Calculated properties

ωB97M-V//ωB97X-D3(BJ) run on cleavage of free Si2H5(NiPr2)⁺ into SiH2(NiPr2) and SiH3 with the charge remaining on SiH2(NiPr2), parent molecule: (diisopropylamino)disilane (remark: not checked against measurements) finished: dissociation energy at 0 K = 1.60 eV
ωB97M-V//ωB97X-D3(BJ) run on the gas-phase dissociation CoCl2(SMe2)⁻ → CoCl(SMe2) + Cl⁻ (remark: not checked against measurements) finished: dissociation energy at 0 K = 1.80 eV